Ge$_{3}$N$_{4}$ [I-43d, cubic], neutral Ge-site vacancy, 28-atom simulation cell, N-rich chemical potentials / SevenNet-l3i5 (machine-learned potential) / ΔE$_{f}$: 8.22 eV